Computed values

Task: estimate the DFT (r2SCAN) result for Sn4Sb2Te5Se3 (P1, #1).
Answer: density 5.817 g/cm³, mean distance to the nearest neighbour 2.862 Å, lattice constant a 8.405 Å, lattice constant b 8.424 Å, lattice constant c 8.475 Å and mean distance from Se to its 4 nearest neighbours 2.952 Å

Q: What does revTPSS give for CdWSe4 (Pnc2)?
A: The density of states within about 0.4 eV of the Fermi level is 0.411 states/eV per atom.

Q: What does HSE06+D3(BJ) give for neutral antisite gallium on the indium sublattice (site 6 of 7) in GaIn7Se6S2 (P1, #1) (32-atom cell, from the pure elements) (remark: doubtful: it includes the strain energy of another functional's geometry)?
A: The formation energy is 0.07 eV.

Q: What does hybrid DFT (HSE06) give for a (11-20) surface slab of PtGdP (about 10 Å thick, with Y for the outermost Gd)?
A: The magnetic moment is 1.42 μB/atom.

Q: What does hybrid DFT (HSE06) give for Ge substituting for S (site 2 of 3) in Ag3PS4 (Pmn21) (1 in 16)?
A: The lattice constant a is 7.499 Å, the lattice constant b is 7.044 Å, the lattice constant c is 6.625 Å, the mean distance from the doped site to its nearest neighbour is 2.449 Å and the change in volume per atom is -0.541 %.

Task: estimate the MACE-MPA-0 (machine-learned potential) result for a neutral copper interstitial defect in AlCr3Zn2Se8 (R-3m, #166) (28-atom cell, from the pure elements).
Answer: formation energy 0.90 eV

Q: What does DFT (PBEsol) give for magnesium-site indium in Zn2AuY4Mg (R-3m, #166) (1 in 4)?
A: The density of states within about 0.4 eV of the Fermi level is 0.833 states/eV per atom.

Task: estimate the HSE12s result for a (001) film of CdHfF6 (about 8 Å thick, with Br for the outermost F).
Answer: ionization potential 8.71 eV

Task: estimate the DFT-LDA result for a (0001) slab of Zn6RuCa2 (P-3m1, #164) (17.4 Å film) (remark: doubtful: it includes the strain energy of another functional's geometry).
Answer: surface energy 1.25 J/m2

Q: What does optB88-vdW give for a (001) slab of Pt2Mo (Immm, #71) (16.5 Å film)?
A: The density of states within about 0.2 eV of the Fermi level is 0.808 states/eV per atom.

Q: What does DFT (r2SCAN) give for a (11-20) slab of CoAuS2 (P63/mmc, #194) (8.3 Å film)?
A: The surface energy is 0.89 J/m2.

Task: estimate the DFT (r2SCAN) result for a (110) slab of AgAuMg2 (Fm-3m, #225) (13.9 Å film).
Answer: surface energy 0.94 J/m2